DFT results

* amorphous HfO2 with 6.7 OH/nm², reaction C4H9S* → C4H8 + S* + H* at a full inhibitor layer of butanethiol (bound by BuSH + OH* → C4H9S* + H2O; 3.3 per nm²), 1.19 nm² supercell: transition-state theory on HSE06-D3(BJ)//r2SCAN+rVV10 (remark: r2SCAN+rVV10 missed its lab check on layers' densities and losses; one patch of a glass that a learned potential made; with estimated vibrations) log10 of the net turnover frequency in s⁻¹ at 150 °C, neglecting competing reactions -12.5, log10 of the net turnover frequency in s⁻¹ at 250 °C, neglecting competing reactions -7.7, log10 of the net turnover frequency in s⁻¹ at 350 °C, neglecting competing reactions -4.5, log10 of the net turnover frequency in s⁻¹ at 450 °C, neglecting competing reactions -2.1
* amorphous InGaZnO4 with 6.9 OH groups/nm², surface O atom (bonded to H and In, and to Al of the adsorbate; donating an H bond to O; 0.1 Å above the adsorbate-free surface's top heavy atom) beside the adsorbed product of the step O-AlCl2* + H2O → O-AlCl(OH)* + HCl (earlier: AlCl3 monomer binds at O-H and loses Cl as HCl), 0.86 nm⁻² coverage: HSE06 ΔSCF on r2SCAN+rVV10 geometries (remark: its lab check passed, but had no case like this; one small patch, and a learned potential made the glass; the surface is metastable, as it has a lower form; the product may have lower forms) O 1s XPS peak position on a binding-energy scale zeroed at the adsorbate-free surface's vacuum level and calibrated with one measured line 536.45 eV, XPS chemical shift of O 1s from the substrate component 1.92 eV